DFT results

| formula | symmetry | case | method | remark | result |
|---|---|---|---|---|---|
| Fe₃Al₂ (100) surface | Fdd2, #43 | t_film = 8.6 Å | HSE06 hybrid DFT | doubtful: the cells may differ in a second way, such as a distortion that only some of them made, so their differences needn't come from the stated change | density of electronic states g(E) within roughly 0.2 eV on either side of the Fermi level 0.298 states/eV per atom; spin polarization around the Fermi energy -5.56 %; largest local magnetic moment (spin contribution) 3.093 μB |
| Ti2PtAgAl2 | P-6m2 | (11-20) surface, 6.6 Å film | DFT (PBEsol) | - | density of electronic states g(E) within roughly 0.2 eV on either side of the Fermi level 1.005 states/eV per atom |
| CrRh4 | - | (110) film, about 13 Å thick ({210} on the underlying cubic axes), with Ir for the outermost Rh | r2SCAN meta-GGA | doubtful | density of electronic states g(E) within roughly 0.2 eV on either side of the Fermi level 1.187 states/eV per atom; spin polarization around the Fermi energy 15.32 %; largest local magnetic moment (spin contribution) 2.811 μB |
| MgCu3Ga2 | P63/mmc | (10-10) surface, 3.6 Å film | r2SCAN+rVV10 | doubtful | density of electronic states g(E) within roughly 0.2 eV on either side of the Fermi level 0.365 states/eV per atom |
| TiCo3 | R-3m | (0001) surface, 12.3 Å film | BEEF-vdW | doubtful | density of electronic states g(E) within roughly 0.2 eV on either side of the Fermi level 1.216 states/eV per atom; spin polarization around the Fermi energy -66.32 %; largest local magnetic moment (spin contribution) 1.333 μB |
| V₅Ru₂ | C2/m, #12 | - | HISS | - | density of electronic states g(E) within roughly 0.2 eV on either side of the Fermi level 0.397 states/eV per atom |
| AgCu₈ (0001) surface | R3̄, #148 | t_film = 12.5 Å | SOGGA | doubtful | density of electronic states g(E) within roughly 0.2 eV on either side of the Fermi level 0.351 states/eV per atom |
| Mg₂In₇ (0001) surface | P3̄1m, #162 | t_film = 7.3 Å | WC | doubtful: the k-mesh, or the interpolation on it, may be too coarse | density of electronic states g(E) within roughly 0.2 eV on either side of the Fermi level 0.553 states/eV per atom |